{"compound": "wurtzite cadmium selenide", "system": "(10-10) surface plane, 7.4 Å thin film", "method": "HSEsol", "conduction band minimum below the vacuum level [eV]": 4.00, "expt.": "CdSe (hexagonal, P63mc): electron affinity = 4.95 eV"}
{"compound": "MoSe2 (molybdenum diselenide)", "system": "isolated sheet", "method": "WC", "conduction band minimum below the vacuum level [eV]": 3.81}